Computed values

1. CsRb3Au4O4 (Imm2): GGA-PBEsol B_0 28 GPa
2. NbSi2C3 (Imm2): GGA-PBEsol B_0 206 GPa
3. cubic ZnSc₃O (Pm3̄m): GGA-PBEsol B_0 110 GPa
4. monoclinic Zn₆Cd₂Se₅STe₂ (Cm): Stillinger-Weber (force field) B_0 68 GPa